Calculated properties

Calculations on a Mo atom (bonded to 6 S at 2.39 Å; 3.1 Å into the monolayer MoS2 from the interface) in a stack of a-Al₂O₃-coated MoS₂ monolayer with HSE06 ΔSCF on HSE06+D3(BJ) geometries (remark: atoms' shifts narrowly missed their lab check; one small model of the interface) yield a core-level Mo 3d binding-energy shift (relative to the mean line inside the monolayer MoS2) of 0.01 eV. With HSE06-D3(BJ)//r²SCAN+rVV10, we obtain for the reaction O-[C6H11]* + MoCl5 → O-MoCl4* + [C6H11]Cl at a full inhibitor layer of 3-hexyne (bound by hexyne + H* → C6H11*; 2.7 per nm²) on amorphous MoO₃ with 4.1 × 10¹⁴ OH/cm² (model of Mo native oxide) (surface cell area 1.46 nm²) (remark: not checked against measurements; a structure isn't fully relaxed; from a constrained structure, not a true saddle; one patch of a glass that a learned potential made) a transition-state energy relative to the separated reactants of 2.08 eV and a reaction barrier from the adsorbed state of 2.77 eV.